1. a-InGaZnO (In:Ga:Zn = 2:3:1), O atom (bonded to 3 In and 1 Ga; to 2 In and 1 Ga without the defect; 3.76 Å from the defect) at interstitial H (charge -1; as a hydroxyl; nearest metals Ga at 2.3 Å, Zn at 2.5 Å, In at 2.6 Å, Ga at 3.1 Å and In at 3.1 Å): r2SCAN meta-GGA (remark: not checked against measurements; a learned potential made the glass; metals trap two of the electrons, and in HSE06 such forms are almost never as stable as charge +1; includes a lasting rearrangement of the glass; without the cell's charged background, about 0.2 eV higher per unit of positive charge; with the core hole its sign may differ) initial-state O 1s core-level shift (CLS) from the mean O binding energy in the defect-free film 0.15 eV, O 1s binding energy shift in the initial-state approximation, relative to the same atom without the defect 0.58 eV
2. a-InGaZnO (In:Ga:Zn = 1:4:1), O atom (bonded to 2 In and 2 Ga; 3.36 Å from the defect) at an O vacancy (charge +2; the missing O was bonded to 3 In and 1 Ga; nearest metals In at 2.4 Å, In at 2.5 Å, In at 2.5 Å, Ga at 2.5 Å and Ga at 3.2 Å): r2SCAN meta-GGA (remark: not checked against measurements; a learned potential made the glass; includes a lasting rearrangement of the glass; without the cell's charged background, about 0.2 eV higher per unit of positive charge; with the core hole its sign may differ) initial-state O 1s core-level shift (CLS) from the mean O binding energy in the defect-free film 0.48 eV, O 1s binding energy shift in the initial-state approximation, relative to the same atom without the defect -0.20 eV